| compound | symmetry | system | functional | result |
|---|---|---|---|---|
| InAl3AsSb3 | Cm | - | r²SCAN | volume 29.0 A^3/atom |
| Si4CGe3 | Amm2 | - | SCAN | DOS within ~0.2 eV of EF 0.058 states/eV per atom |
| PdCuMg2 | P4/mmm | - | r²SCAN | theoretical density 5.854 g/cm3; average nearest-neighbor distance ⟨dNN⟩ 2.721 Å; a 4.466 Å; cell parameter along the c axis 3.109 Å; mean distance between the magnesium site and the 12 closest atoms 2.858 Å |
| Ba2CuAl2 | R-3m | - | optB86b-vdW | DOS within ~0.2 eV of EF 0.884 states/eV per atom |
| Ba4CaO5 | I4/m | - | rigid-ion Morse (force field) | elastic modulus C44 19.68 GPa; highest Γ-point phonon frequency of the simulation cell 413.1 cm⁻¹; Voigt-Reuss-Hill Poisson ratio ν_VRH 0.278; polycrystalline longitudinal elastic wave velocity vl 4.299 km s⁻¹; transverse sound velocity vt of the polycrystalline aggregate 2.383 km s⁻¹; θD^el 294.8 K |
| Cs2Ni4Se3S | Amm2 | - | GGA-PBEsol | theoretical density 6.062 g/cm3; average nearest-neighbor distance ⟨dNN⟩ 2.506 Å; a 5.539 Å; unit-cell edge length b 5.532 Å; cell parameter along the c axis 13.76 Å; mean distance between the nickel site and the 4 closest atoms 2.313 Å |
| ZnAl2Se4 | I-42m | - | HISS | minimum optical phonon frequency ω_min at the Γ point (imaginary modes negative) 94.82 cm⁻¹ |
| β-ZrSi | Cmcm | +1% biaxial strain in the (010) plane | HSE | minimum optical phonon frequency ω_min at the Γ point (imaginary modes negative) 153.3 cm⁻¹ |